DFT results

[HSE06] interstitial H near the interface of SiO2 on Si(001) (model 3), 0.5 Å into the amorphous SiO2 from interface 1, bonded to 1 Si at charge +1, bonded to 1 Si at charge -1 (remark: one site in one model; shallow levels aren't counted): Fermi-level-independent charge state within the band gap of Si = 1 e